With r2SCAN+rVV10, we obtain for the ligand transfer O* + COCl2 → O-COCl* + Cl*, which hands Cl to a top Al atom (originally bonded to 3 O) on bare amorphous Al2O3 (1.11 nm² cell) (remark: one patch of a glass that a learned potential made; the saddle covers only a later part of the step) a chlorine-aluminum distance in the transition-state geometry, for the bond that forms of 3.45 Å, a carbon-oxygen distance in the transition-state geometry, for the bond that forms of 1.34 Å, a C-Cl separation at the saddle point (bond broken in the reaction) of 2.32 Å and a minimum possible magnitude of the TS imaginary frequency of 208 cm⁻¹.